With MACE-MPA-0 (machine-learned potential), we obtain for substitutional Mo on the Ir site (site 1 of 2) in FeIr3 intermetallic [P4/mmm] (1 out of 24) a substitution energy of -0.23 eV.
Calculations on the (11-20) surface plane of strontium palladium phosphide SrPdP [P6_3/mmc] (t_film = 10.2 Å) with TM yield a computed band gap Eg of 0.00 eV.
With DFT-LDA, we obtain for the (110) surface plane of ZrRhCuIn intermetallic [F-43m] (t_film = 11.3 Å) a DOS near EF (about ±0.2 eV) of 0.689 states/eV per atom.
Calculations on substitutional Ga on the B site in terbium iridium boride TbIr3B2 [P6/mmm] (1 out of 12) with r²SCAN yield a DOS near EF (about ±0.4 eV) of 0.428 states/eV per atom, a spin polarisation of the electronic states near the Fermi level of -20.47 %, a total spin moment ms of the cell of 36.37 Bohr magnetons and a largest single-site spin moment (m_max) of 5.855 Bohr magnetons.
Calculations on a thin film exposing the (110) face of lanthanum aluminum germanide LaAlGe (with a thickness of about 8 Å) with r²SCAN+rVV10 yield a computed band gap Eg of 0.00 eV.
With DFT-LDA, we obtain for the (10-10) surface of Sc3NiAl5 [P-62m] (17.3 Å film) (remark: doubtful: it includes the strain energy of another functional's geometry) a surface energy γ of 1.74 J/m^2.
Calculations on the gold silicide Au4Si [C222_1] with GGA-PBEsol yield a formation energy per atom of -0.04 eV per atom.
With r²SCAN, we obtain for ScCo4Sn2Ge4 [I-42m] a V/N of 15.9 Å³ per atom.
Calculations on NiAsO4 [I41md] with r²SCAN+rVV10 yield a V/N of 9.2 Å³ per atom.
With HSE06@PBE, we obtain for a sheet of Sn2SSe [Pmc21] (3 layers) (remark: doubtful) an ionization potential (IP) of 4.60 eV.
With N12-SX, we obtain for the CsHSe (100) surface [P2_1/m] (t_film = 9.5 Å) a computed minimum vertical band gap of 3.421 eV.
Calculations on Ba2CPNBr2 [Cm] with DFT-LDA (remark: doubtful: it includes the strain energy of another functional's geometry) yield a formation energy per atom of -1.38 eV per atom.
With HSE, we obtain for CsNaTlBi [R3m] a computed largest gap near EF of 0.839 eV and a computed energy gap between occupied and unoccupied states of 0.839 eV.
With GGA-PBEsol, we obtain for the strontium platinum hydride SrPtH4 [Immm] a V/N of 11.8 Å³ per atom.
Calculations on the (100) surface plane of PtNi2 intermetallic [C2/m] (t_film = 7.7 Å) with GGA-PBEsol yield a surface energy γ of 2.54 J/m^2.
With r²SCAN, we obtain for Cd2Zn2S3Te [P3m1] a length of lattice vector a of 4.115 Å, a lattice parameter c of 13.46 Å, a mass per unit volume of 4.873 g/cc, an average nearest-neighbor distance ⟨dNN⟩ of 2.427 Å and a mean nearest-neighbour (NN) distance of tellurium for a coordination number of 4 of 2.643 Å.
With DFT-LDA, we obtain for a neutral K vacancy defect in potassium sodium sulfide KNaS [P4/nmm] (24 atoms per supercell, pure elements as reference) (remark: doubtful: it includes the strain energy of another functional's geometry) an energy of formation of 3.19 eV.
With vdW-DF-cx, we obtain for the (001) surface plane of TaW2 intermetallic [C2/m] (t_film = 6.1 Å) a DOS near EF (about ±0.2 eV) of 0.804 states/eV per atom.
With r²SCAN+SOC, we obtain for a neutral Ag-on-Mg antisite in MgAg5Zn2 [I4/mcm] (32-atom cell, from the pure elements) (remark: doubtful: it includes the strain energy of another functional's geometry) an energy of formation of 0.43 eV.
Calculations on Zr2Ir2AlGa3 intermetallic [Cm] with GGA-PBEsol yield a DOS near EF (about ±0.4 eV) of 0.475 states/eV per atom and an enthalpy of mixing ΔH_mix from the Cmcm end members ZrIrGa2 and ZrIrAl2 of -1.477 meV atom⁻¹.
With GGA-PBEsol, we obtain for the (10-10) surface plane of Mg6Pt2Ag intermetallic [P-3m1] (t_film = 8.0 Å) (remark: doubtful) a DOS near EF (about ±0.2 eV) of 0.378 states/eV per atom.
With GGA-PBEsol, we obtain for the (010) surface of UAs2 [Pnma] (3.8 Å film) an EA of 4.89 eV.
With BEEF-vdW, we obtain for substitutional Sb on the Sn site in tin germanide SnGe11 [R3] (1 out of 4) a DOS near EF (about ±0.4 eV) of 0.163 states/eV per atom.
With optB88-vdW, we obtain for a free-standing 2D crystal of NbPtS2Se2 [Pm] (3-layer) a DOS near EF (about ±0.2 eV) of 0.544 states/eV per atom.